Computed values

Calculations on cubic Ba<sub>2</sub>ZnSeO<sub>6</sub> [Fm-3m, No. 225] (-1.2% biaxial strain in the (001) plane) with vdW-DF3-opt1 yield a lowest optical phonon at the zone centre (negative if imaginary) of 96.78 cm⁻¹.

With hybrid DFT (HSE06), we obtain for rhombohedral ordered MgSe<sub>0.5</sub>Te<sub>0.5</sub> [R-3m, No. 166] (+0.5% uniaxial strain along [1-100]) a lowest optical phonon at the zone centre (negative if imaginary) of 72.93 cm⁻¹.

With PET-OMat-S (machine-learned potential), we obtain for rhombohedral ordered Mg<sub>0.6</sub>Zn<sub>0.4</sub>Se<sub>0.4</sub>Te<sub>0.6</sub> [R3m, No. 160] a lowest optical phonon at the zone centre (negative if imaginary) of 27.77 cm⁻¹.

Calculations on HgF [I4/mmm] (at 8 GPa) with DFT (LDA) (remark: doubtful: it relaxed to a cell whose proportions differ from the given one's by over 8%) yield a lowest optical phonon at the zone centre (negative if imaginary) of 42.83 cm⁻¹.

With DFT (r2SCAN), we obtain for wolframite-type ScNbO4 [P2/c] (+3% biaxial strain in the (001) plane) a lowest optical phonon at the zone centre (negative if imaginary) of 126.0 cm⁻¹, a mean electronic relative permittivity of 4.940 and a long-wavelength refractive index (mean over directions) of 2.223.

With DFT-PBEsol, we obtain for Mg3CdSe2Te2 [R3m] a lowest optical phonon at the zone centre (negative if imaginary) of 28.06 cm⁻¹.

With hybrid DFT (HSE06), we obtain for tetragonal ZrIr<sub>2</sub>Ga [P4/mmm, No. 123] a lowest optical phonon at the zone centre (negative if imaginary) of 109.2 cm⁻¹.

With DFT (r2SCAN), we obtain for cubic Lu<sub>2</sub>B [Fm-3m, No. 225] a lowest optical phonon at the zone centre (negative if imaginary) of 132.4 cm⁻¹.

Calculations on tetragonal Ti<sub>2</sub>AuH<sub>2</sub> [I4/mmm, No. 139] with hybrid DFT (HSE06) yield a lowest optical phonon at the zone centre (negative if imaginary) of 127.7 cm⁻¹.

Calculations on monoclinic Rh<sub>3</sub>Cu<sub>6</sub>InSn<sub>2</sub> [C2/m, No. 12] (+4.5% shear strain between [010] and [100]) with PET-OMat-S (machine-learned potential) yield a lowest optical phonon at the zone centre (negative if imaginary) of 61.99 cm⁻¹.

Calculations on hexagonal YIr<sub>2</sub>Al<sub>3</sub> [P6/mmm, No. 191] with DFT-PBEsol yield a lowest optical phonon at the zone centre (negative if imaginary) of 99.04 cm⁻¹, a resistivity from phonons at 300 K (in the basal plane) of 41.81 μΩ cm, a resistivity from phonons at 300 K (along c) of 11.40 μΩ cm, an electron-phonon coupling constant λ of 0.684 and an electrons' mean free path at 300 K of 6.734 nm.

With r²SCAN+D3(BJ), we obtain for beta-arsenic telluride a lowest optical phonon at the zone centre (negative if imaginary) of 16.78 cm⁻¹.

Calculations on trigonal GaAlNP [P3m1, No. 156] (on the lattice of GaAlNAs) with hybrid DFT (HSE06) yield a lowest optical phonon at the zone centre (negative if imaginary) of 79.56 cm⁻¹.

With DFT (r2SCAN), we obtain for monoclinic silicon (Si) [C2/m, No. 12] (-1% uniaxial strain along [100]) a lowest optical phonon at the zone centre (negative if imaginary) of 98.45 cm⁻¹, a mean lattice thermal conductivity at 300 K of 64.24 W/(m K) and a mean lattice thermal conductivity at 300 K with a single isotope of each element of 66.87 W/(m K). Experimentally, unstrained Si (diamond cubic, Fd-3m) has a thermal conductivity of 150 W/(m K) (300 K).

With PET-OMAD-S (machine-learned potential), we obtain for trigonal GeSn<sub>2</sub>Se<sub>2</sub>Te [P3m1, No. 156] a lowest optical phonon at the zone centre (negative if imaginary) of 48.63 cm⁻¹.

Calculations on RbK2F3 [Immm] with DFT-PBEsol yield a lowest optical phonon at the zone centre (negative if imaginary) of -85.21 cm⁻¹.